Simulation summary

| Crystal | Space group | System | Method | Remark | Emission peak if radiative (hole capture at charge -1) [eV] |
|---|---|---|---|---|---|
| HfZrO4 | #65 | substitutional Ce impurity at the Hf site | r²SCAN with HSE06 band edges | such peaks were too low in GaN; not checked against measurements | 2.48 |